Computed values

crystal, space group, system, functional, result
PdCo3Ni3AgIn4, Pm, -, DFT (LDA), N(E) within ~0.4 eV of EF 1.044 states/eV per atom; spin polarisation of the electronic states near the Fermi level -38.68 %; maximum local spin moment 1.350 μ_B
ordered Mg0.5Zn0.5, "P63/mmc, No. 194", "neutral Zn on the Mg site (6-fold site), cell size N_atoms = 36", DFT (PBEsol), N(E) within ~0.4 eV of EF 0.308 states/eV per atom
NbSiC2, P63mc, "Ga substituting for Si, 1 in 8", DFT (r2SCAN), N(E) within ~0.4 eV of EF 0.357 states/eV per atom
TiPdPt2Si3Ge, "Pm, No. 6", -, DFT (PBE), N(E) within ~0.4 eV of EF 0.484 states/eV per atom